Compound	Symmetry	System	Theory	Remark	Result
W at the Σ5 (210)[001] symmetric tilt boundary in body-centred cubic Mo	-	dopant on Mo site, 1.13 dopant atoms/nm²	LAK + Landauer transport	the same calculation in r2SCAN missed its lab check on pure metals' clean boundaries; the solute hardly binds there; the solute's site lies off the boundary plane; may not be converged	added area-specific resistance vs. the undoped boundary 0.006 fΩ m²; specific resistance (resistance × area) 0.998 fΩ m²; electron reflection coefficient R (mean) 53.8 %; Landauer–Büttiker conductance per unit area 0.5391 ×10¹⁵ S/m²
SiO₂/GaN system (polar GaN orientations)	-	N atom (bonded to 1 H at 1.00 Å and 3 Ga at 1.95 to 1.96 Å; bonded to the added H; 6.2 Å into the GaN from the interface at the N face (000-1) of GaN) at interstitial H (charge +1; 5.2 Å into the GaN from the interface at the N face (000-1) of GaN) in a stack	HSE06 ΔSCF	atoms' shifts narrowly missed their lab check; one small model of the interface	N 1s BE shift vs. the same atom without the defect 1.20 eV
a-InZnO (In:Zn = 1:3)	-	Zn atom (bonded to 4 O at 1.98 to 2.13 Å), pristine structure from quench run 4	r2SCAN	such values missed their lab check; a learned potential made the glass	⁶⁷Zn NMR quadrupolar coupling parameter C_Q -18.1 MHz; asymmetry η_Q of the quadrupole coupling tensor 0.66
gas-phase dissociative ionization e⁻ + AlH2(OMe) → AlH2 + OCH3⁺ (rearranged) + 2 e⁻	-	-	ωB97M-V//ωB97X-D3(BJ)	not checked against measurements	thermochemical threshold at 0 K 12.14 eV
4H-carborundum	-	Ga replacing C (Ga_C), 4H polytype, hexagonal C site, charge state +1, 2 unpaired electrons, free-carrier scattering neglected, defect concentration 1×10²⁰ cm⁻³, T = 300 K, RTA	PBEsol (partly with r2SCAN force constants) + T-matrix and Boltzmann transport	the same calculation in r2SCAN missed its lab check on dopants that give free carriers; the defect's scattering is probably a little low; leaves out scattering by the defect's spin or reorientation; from a small supercell, whose images affect the defect strongly; sensitive to a small gap between the defect's levels	frequency at which the cumulative κ_L reaches 50% of its total 2.2 THz; phonon mean free path at 50% cumulative thermal conductivity 1300 nm
Zr(NMe2)4 adsorbed on hydroxylated monoclinic HfO2(-111), with 2.3 terminal OH and 2.3 bridging OH per nm²	-	0.76 intact molecules per nm²	HSE06-D3//r2SCAN+rVV10	not checked against measurements; at best metastable, as a reacted form is lower in r2SCAN+rVV10	adsorption energy (negative if bound) -3.23 eV
free-standing (100) slab of monoclinic (P21/c) Hf₀.₅Zr₀.₅O₂ with 6 cation layers	-	alternating Hf/Zr layers, coverage of 2 HF per 27 Å² surface cell on each side	r2SCAN+rVV10	not checked against measurements	expansion (+) or contraction (−) of the 1–2 cation layer spacing relative to bulk (numbering starts at the outermost layer, both faces averaged) 0.3 %; expansion (+) or contraction (−) of the 2–3 cation layer spacing relative to bulk (numbering starts at the outermost layer, both faces averaged) 0.0 %; expansion (+) or contraction (−) of the 3–4 cation layer spacing relative to bulk (numbering starts at the outermost layer, both faces averaged) 0.0 %
wurtzite ZnO	P63mc	P on Zn's site	DD-RSH-CAM	this charge state isn't settled	nearest-neighbour P–O distance, charge state +3 1.55 Å; distance of the P atom from the lattice site, charge +3 0.02 Å